Calculated properties

| crystal | symmetry | system | theory | remark | electron work function [eV] |
|---|---|---|---|---|---|
| MoRu2Ni | - | (100)-oriented film, ~8 Å slab cut parallel to {11-20} of the hexagonal parent structure, with Cu occupying the outermost Ni sites | r²SCAN | - | 4.33 |
| Hf2In5 | P4/mbm | (100) face, film 15.3 angstroms in thickness | TASK | - | 3.48 |
| NbW2Mo | F-43m | (110) face, film 9.0 angstroms in thickness | GGA-PBEsol | - | 4.70 |
| FePt5 | P-62m | (10-10) face, film 16.5 angstroms in thickness | r²SCAN | - | 5.23 |
| Y4CuIn | P2_1/m | (010) face, film 3.5 angstroms in thickness | GGA-PBEsol | - | 2.91 |
| VPd2Cu | - | (110)-oriented film, ~8 Å thick | HSE | - | 4.53 |
| ordered W0.5Mo0.5 | P4/nmm | (100) face, film 4.4 angstroms in thickness | LDA | - | 5.00 |
| Ca2Mg4Zn | R-3m | (0001) surface, 7.4 Å film | LDA | doubtful | 3.78 |